Calculated properties

formula & space group & system & method & remark & result \\
\hline
molybdenum phosphide & P$\bar{6}$m2 & bound N–vacancy pair, with the vacancy on the Mo site,, N coordinated by 3 P and 1 Mo & PBEsol on rescaled r²SCAN geometries & not checked against measurements & binding energy of interstitial N to the vacancy (positive if they attract, without zero-point energy) 1.26 eV; binding energy of interstitial N to the vacancy (positive if they attract, with zero-point energy from r2SCAN) 1.29 eV \\
Ta2AlC & P63/mmc & N trapped at a vacancy of Ta, N next to 3 Al and 1 Ta & RPBE on rescaled r²SCAN geometries & not checked against measurements; a site further from the vacancy may bind it more & binding energy of interstitial N to the vacancy (positive if they attract, without zero-point energy) -0.57 eV; binding energy of interstitial N to the vacancy (positive if they attract, with zero-point energy from r2SCAN) -0.57 eV \\
AlTi$_{2}$C & P6$_{3}$/mmc & bound N–vacancy pair, with the vacancy on the Al site,, N coordinated by 2 Al and 2 Ti & DFT (r2SCAN) & not checked against measurements & binding energy of interstitial N to the vacancy (positive if they attract, without zero-point energy) 0.14 eV; binding energy of interstitial N to the vacancy (positive if they attract, with zero-point energy) 0.16 eV \\
IrO2 & P42/mnm & N trapped at a vacancy of O, N next to 3 Ir and 1 O & RPBE on rescaled r²SCAN geometries & not checked against measurements & binding energy of interstitial N to the vacancy (positive if they attract, without zero-point energy) 5.30 eV; binding energy of interstitial N to the vacancy (positive if they attract, with zero-point energy from r2SCAN) 5.31 eV \\